BiGdO2Br2 (P4mm, #99) by r2SCAN+rVV10 → density 7.57 g/cm³, energy above competing phases 3 meV/atom, cohesive energy 4.83 eV/atom
U2ZrP3 (I4/mmm) by GGA-PBE → density 8.95 g/cm³, energy above competing phases -11 meV/atom, cohesive energy 6.01 eV/atom, states at Fermi level 1.15 per eV per atom
RbAgCdTe2 (I-4m2) by r²SCAN → density 5.69 g/cm³, energy above competing phases -4 meV/atom, cohesive energy 2.55 eV/atom
Fe3Sb4O6F6 (R3m, #160) by r2SCAN+U → density 5.04 g/cm³, energy above competing phases 7 meV/atom
Be6Ni21Nb2 (Fm-3m, #225) by r²SCAN → density 8.20 g/cm³, energy above competing phases 104 meV/atom, cohesive energy 4.76 eV/atom, states at Fermi level 0.53 per eV per atom
Fe2RbF7 (P4/mmm, #123) by r2SCAN+U → density 3.34 g/cm³, energy above competing phases 56 meV/atom
NbO (P-62m) by GGA-PBE → density 7.60 g/cm³, energy above competing phases 424 meV/atom, cohesive energy 6.65 eV/atom, states at Fermi level 0.83 per eV per atom; vs experimental value: NbO (Pm-3m): density = 7.3 g/cm³ (X-ray), cohesive energy = 7.3 eV per atom (heat of atomization of crystalline solid)
Ni3Ti2Mg7Sc2 (P4/mmm, #123) by GGA-PBE → density 3.26 g/cm³, energy above competing phases 26 meV/atom, cohesive energy 3.29 eV/atom, states at Fermi level 0.80 per eV per atom
NbTaP2 (Imm2, #44) by r²SCAN → density 8.80 g/cm³, energy above competing phases -2 meV/atom, cohesive energy 6.36 eV/atom, states at Fermi level 0.04 per eV per atom
CoFeAs4 (P2/m, #10) by r²SCAN → density 7.49 g/cm³, energy above competing phases 18 meV/atom, cohesive energy 3.69 eV/atom, states at Fermi level 0.119 per eV per atom
CsMgBi (P63/mmc) by r2SCAN+rVV10 → density 4.78 g/cm³, cohesive energy 2.22 eV/atom
LuPdZn2 (F-43m) by r²SCAN → density 10.06 g/cm³, cohesive energy 3.34 eV/atom, states at Fermi level 0.48 per eV per atom
ReW3B4 (Imm2, #44), treated as non-magnetic by r²SCAN → density 15.81 g/cm³, cohesive energy 7.32 eV/atom, states at Fermi level 0.37 per eV per atom
Ruddlesden–Popper antiperovskite Li7O2Br3 by r²SCAN → density 3.18 g/cm³, energy above competing phases 23 meV/atom, cohesive energy 3.57 eV/atom
Zr3Y4O12 (P1, #1) by r²SCAN → density 5.45 g/cm³, energy above competing phases 31 meV/atom, cohesive energy 7.37 eV/atom
Pd3Tm3Ge2Si (P-62m, #189) by GGA-PBE → density 9.89 g/cm³, energy above competing phases 21 meV/atom, states at Fermi level 0.56 per eV per atom
NbCrN (P4/nmm, #129) by LDA → density 8.23 g/cm³, states at Fermi level 0.38 per eV per atom
AcP (Fm-3m, #225) by GGA-PBE → density 6.87 g/cm³, energy above competing phases -700 meV/atom, cohesive energy 5.07 eV/atom
Nb2I2Br5Cl (P1, #1) by r²SCAN → density 4.41 g/cm³, energy above competing phases 23 meV/atom, cohesive energy 3.33 eV/atom
GaAu3Mn5 (C2, #5) by r²SCAN → density 10.94 g/cm³, cohesive energy 3.54 eV/atom, states at Fermi level 0.223 per eV per atom
N2S3O2 (P21, #4) by r2SCAN+rVV10 → density 2.18 g/cm³, energy above competing phases 317 meV/atom, cohesive energy 3.66 eV/atom
Co3Se4O10Cl2 (C2/m, #12) by r2SCAN+rVV10 → density 4.40 g/cm³, energy above competing phases -7 meV/atom, cohesive energy 3.96 eV/atom
LuLaF6 (P1, #1) by r²SCAN → density 7.17 g/cm³, cohesive energy 6.10 eV/atom
Na3TiCl6 (P21/c) by r2SCAN+U+rVV10 → density 2.45 g/cm³, energy above competing phases 0 meV/atom